Calculated properties

When AsAu2BaCaP in C2/m, #12 is calculated with HSE06, the energy of mixing from BaCaAu2As2 and BaCaAu2P2 in the P-3m1 structure is 0.463 meV/atom.